Calculated properties

We ran r²SCAN on BaPd₂Cd in R3̄m, #166 (ISPIN = 1) and found that its average volume per atom is 22 A^3/atom.

We ran r2SCAN+rVV10 on SrTeBr in P4/nmm and found that its average volume per atom is 32 A^3/atom.

When RbIn₈ in I4/mmm, #139 is calculated with r2SCAN+rVV10, the average volume per atom is 28 A^3/atom.

We ran r²SCAN on Li4TiGeO6 in Cm and found that its average volume per atom is 11 A^3/atom.

When CaMg3Ge4P8 in P-4 is calculated with r²SCAN, the average volume per atom is 23 A^3/atom.

When NaBaLaCl₆ in P3, #143 is calculated with r²SCAN, the average volume per atom is 26 A^3/atom.

When LaGeH in Cmcm is calculated with r²SCAN, the average volume per atom is 19 A^3/atom.

When BaNi₂Ge₂ in Pnma, #62 is calculated with r²SCAN, the average volume per atom is 21 A^3/atom.